First-principles data

With DFT-PBEsol, we obtain for tetragonal CoPd3Ni4 [I4/mmm] a total magnetic moment per atom of 0.69 μ_B/atom.

With DFT-PBEsol, we obtain for BeHgZn8Se6Te4 [C2] an enthalpy of formation of -0.51 eV per atom.

With MS-PBEl, we obtain for triclinic AlPS2Se2 [P1] a calculated Eg^dir of 2.627 eV.

Calculations on monoclinic C2H3AuClN [P2_1/m] (at 0.5 GPa) with optB86b-vdW (remark: doubtful) yield a me* of 1.06 mₑ.

With DFT-HSE06, we obtain for tetragonal CaCrRh2 [P4/mmm] (at 9 GPa) a density of states N(E) averaged over approximately EF ± 0.2 eV of 0.449 states/eV per atom, an electron spin polarization in an energy window around EF of 34.32 % and a largest single-site spin moment (m_max) of 2.950 Bohr magnetons.

With DFT-PBEsol, we obtain for rhombohedral TiIn2AlO6 [R3] (-2% biaxial strain in the (0001) plane) an average volume per atom of 10.7 Å³/atom.

With rev-vdW-DF2+SOC, we obtain for tetragonal europium oxybromide (EuOBr) [P4/nmm] (+1.6% uniaxial strain along [001]) a density of states N(E) averaged over approximately EF ± 0.2 eV of 1.753 states/eV per atom, a largest single-site spin moment (m_max) of 6.033 Bohr magnetons and a maximum absolute site-resolved orbital moment m_orb of 1.115 Bohr magnetons.

With DFT (LDA), we obtain for monoclinic V2Ni7 [C2/m] a density of states N(E) averaged over approximately EF ± 0.2 eV of 1.004 states/eV per atom.